ilmenite-type NiMnO3 by r²SCAN+U → √⟨u²⟩ per Cartesian component for Ni at 298 K 0.061 Å, √⟨u²⟩ per Cartesian component for Mn at 298 K 0.051 Å, √⟨u²⟩ per Cartesian component for O at 298 K 0.064 Å
tetragonal V5Si3 by r²SCAN → √⟨u²⟩ per Cartesian component for V at 298 K 0.060 Å, √⟨u²⟩ per Cartesian component for Si at 298 K 0.064 Å